Simulation summary

When AlB2 (P6/mmm) is calculated with AM05, the mean density of states in a window of roughly ±0.2 eV centred on EF is 0.125 states/eV per atom.